Computed values

At the r2SCAN+rVV10 level, a gain peak (mostly the antisymmetric C-H stretch of CH3 bonded to N; the higher in wavenumber of 2 such) in the infrared difference spectrum (after less before, reacting groups only, field normal to the surface, 20 cm-1 line width) of the step Si-H* + Hf(NMe2)4 → Si-Hf(NMe2)3* + HNMe2 on H-passivated 4H-SiC(0001) with one H per top-layer Si atom (cell area 1.0 nm²) (remark: not checked against measurements; the product may have lower forms) shows an IR intensity gained per cell (single-line equivalent at equal height) of 5.3 km/mol. According to DFT-HSE06, an iodine dopant on an arsenic site in ordered In₀.₂₅Al₀.₇₅As in P4̄3m (ordered alloy) has a trap level E_t − E_v (2+/0) of 1.68 eV and a trap depth E_c − E_t (2+/0) of 0.47 eV. According to DD-r2SCAN, Zr on Si's site next to interstitial O in α-quartz SiO2 in P3221 (in its lowest form at each charge) (remark: not checked against measurements) has a lowest principal elastic dipole moment at charge 0 (positive sign: defect expands the lattice) of 2.8 eV, a middle principal value of the elastic dipole tensor P_ij at q = 0 (positive = expands the crystal) of 8.5 eV and a maximum eigenvalue of the elastic dipole tensor P_ij for q = 0 (positive = expansive) of 10.8 eV. According to DD-r2SCAN, Ir on Ga's site in wurtzite GaN in P63mc (in its lowest form at each charge) (remark: not checked against measurements) has a trap level E_t − E_v (2+/1+) of 1.53 eV, a d(E_T − E_V)/dp, +2/+1 level of -5 meV/GPa and a pressure coefficient of the (+2/+1) transition level relative to the conduction band, as depth below the CBM of 43 meV/GPa. According to DFT-r2SCAN, an O atom (bonded to 2 Ga and 1 Zn; 2.33 Å from the defect) at an O vacancy (charge +2; the missing O was bonded to 3 Ga; nearest metals Ga at 1.7 Å, Ga at 1.9 Å, Ga at 2.5 Å, Ga at 3.3 Å and Zn at 3.3 Å) in amorphous Ga-Zn-O with Ga:Zn = 2:1 (remark: such values missed their lab check; a learned potential made the glass; includes a lasting rearrangement of the glass) has a nuclear quadrupole coupling constant C_Q of ¹⁷O of -4.29 MHz and a quadrupolar asymmetry of 0.84. According to optB86b-vdW on r2SCAN geometries, iron hopping between interstitial positions in Ta in P4₂/mnm (remark: not checked against measurements) has a formation energy of the highest transition state for Fe migration, referenced to bulk Fe of 2.51 eV. According to RPBE on r2SCAN geometries, vacancy-mediated tantalum diffusion in IrAl in Pm3̄m (Ir-site substitutional–vacancy pair, vacancy also on the Ir site) (remark: not checked against measurements) has an E_b(solute–vacancy), with E_b > 0 for attraction of 0.05 eV. At the DFT-HSE06 level, an O atom (bonded to 1 N at 1.45 Å, 1 Ga at 1.97 Å and 1 In at 2.13 Å; bonded to the added N; 1.6 Å into the amorphous InGaZnO4 from the interface) at an O vacancy with added N (charge +1; 2.2 Å into the amorphous InGaZnO4 from the interface) in a stack of amorphous InGaZnO₄ capped with amorphous SiO₂ (model no. 2) (remark: one small model of the interface; includes a wider rearrangement of the stack; atoms move off their sites) shows an O IAO charge (ground state) of -0.54 e. According to PBEsol on HSE06 geometries, a pair made of a nitrogen dopant on an oxygen site and an indium dopant on a hafnium site in baddeleyite-type HfO₂ (charge +3, spin 1/2, on the O site with 3 Hf at a mean 2.08 Å, about C1 symmetry, nucleus: Hf with 7 O at 2.02 to 2.24 Å and 1 N at 2.58 Å, 2.58 Å from the atom with the most spin) has a net unpaired spin inside the atomic Voronoi polyhedron of 0.005 electrons. At the r2SCAN on HSE06 geometries level, Li on Zn's site next to Zn on Ga's site in InGaZnO4 in P2/m (Ga and Zn ordered in rows, charge +1, spin 3/2, about C1 symmetry, nucleus: Zn with 5 O at 1.94 to 2.20 Å, part of the defect, 5.18 Å from the atom with the most spin) (remark: the sign means little, as η is near 1) shows a ⁶⁷Zn quadrupolar coupling constant C_Q of -12.3 MHz. According to HSE06 on r2SCAN geometries, an O atom (bonded to 2 In, 1 Ga and 1 Zn; to 2 In and 1 Ga without the defect; 3.53 Å from the defect) at interstitial H (charge -1; as a hydroxyl; nearest metals In at 2.7 Å, In at 2.9 Å, Ga at 3.1 Å, Ga at 3.2 Å and In at 3.2 Å) in In-Ga-Zn oxide (amorphous, 1:2:1 metal atomic ratio) (remark: such values missed their lab check; a learned potential made the glass; metals trap two of the electrons, and in HSE06 such forms are almost never as stable as charge +1; includes a lasting rearrangement of the glass) has a nuclear quadrupole coupling constant C_Q of ¹⁷O of -3.89 MHz. According to DFT-r2SCAN, an H atom (neighbours Zn at 1.70 Å (which has 4 O), In at 1.85 Å (5 O); nearest O at 2.36 and 2.43 Å) at an O vacancy with one H 2.9 Å away (charge -1; as H on metal; the missing O was bonded to 2 In, 1 Ga and 1 Zn; the metals nearest to the vacant site are In at 1.4 Å, Ga at 1.7 Å, In at 2.5 Å, Zn at 2.5 Å and In at 3.6 Å) in In-Ga-Zn oxide (amorphous, 3:1:1 metal atomic ratio) (remark: such values missed their lab check, which had only other elements; a learned potential made the glass; metals trap two of the electrons, and in HSE06 such forms are almost never as stable as charge +1) has a NQCC C_Q for ²H of 0.080 MHz and a quadrupolar asymmetry of 0.01.